Calculated properties

Formula, Space group, Method, net spin moment [μB per atom]
CKN, Amm2, r2SCAN meta-GGA, 0.0